r2SCAN+rVV10//rev-vdW-DF2 gives the formation of HCl* and Al* from AlCl* and H* on Mo(110) (remark: the same calculation in rev-vdW-DF2 missed its lab check; a lower path, on which other bonds change too, may exist; a much lower path may exist) a reaction barrier referenced to the separately adsorbed reactants of 3.51 eV. r2SCAN+rVV10//rev-vdW-DF2 predicts that the surface reaction CH3C(C)C(CH)(CH3)O* + O* ⟶ CH3C(C)C(C)(CH3)O* + OH* on the Ru(0001) slab (remark: the same calculation in rev-vdW-DF2 missed its lab check) has a reaction barrier referenced to the separately adsorbed reactants of 1.54 eV. RPBE//rev-vdW-DF2 predicts that the surface reaction CH2CHCH* + O* ⟶ CH2CHC* + OH* on the Ir(111) slab has a reaction barrier referenced to the separately adsorbed reactants of 1.33 eV. r2SCAN+rVV10//rev-vdW-DF2 predicts that the MoO2Cl2 + SiH3 → MoO2Cl + SiH3Cl reaction with all species adsorbed on Si-terminated Mo5Si3(110) (remark: the same calculation in rev-vdW-DF2 missed its lab check) has a reaction barrier referenced to the separately adsorbed reactants of 1.46 eV. RPBE//rev-vdW-DF2 predicts that the reaction Cu(cod)* + O* → Cu* + cyclo[CH(O)CH2CH2CHCHCH2CH2CH]* on Cu(111) (cod: 1,5-cyclooctadiene) (remark: the saddle is only one stage's, and another may be higher; the barrier may be too low, as DFT didn't follow the whole path; DFT didn't follow the whole path) has a reaction barrier referenced to the separately adsorbed reactants of 1.65 eV. RPBE//rev-vdW-DF2 gives the surface reaction CCHCHCHC* + O* ⟶ CCHCHCC* + OH* on the Rh(211) slab a reaction barrier referenced to the separately adsorbed reactants of 1.82 eV.